With PBE, we obtain for the (010) surface of Cs6InAs3 (P21/m) (9.7 Å film) an E_vac − E_VBM of 1.87 eV.

With HSE06, we obtain for SnSi2Ge3 (I-4m2) a calculated widest gap in the density of states around EF of 0.770 eV and a calculated highest occupied to lowest unoccupied eigenvalue gap of 0.770 eV.

With LDA, we obtain for neutral Li in an interstitial position (Li_i) in carbon (Fd-3m) (32-atom supercell, referenced to the pure elements) (remark: doubtful: it includes the strain energy of another functional's geometry) an E_form of 7.85 eV.

With PW91, we obtain for a neutral Ga-on-In antisite (GaIn) (site 3 of 3) in GaInP2 (P3m1) (36 atoms per supercell) a calculated widest gap in the density of states around EF of 0.574 eV and a calculated highest occupied to lowest unoccupied eigenvalue gap of 0.574 eV. In experiments on undoped Ga0.5In0.5P (alloy, F-43m), the band gap is 1.92 eV (298 K, totally disordered alloy, near 1:1 Ga:In).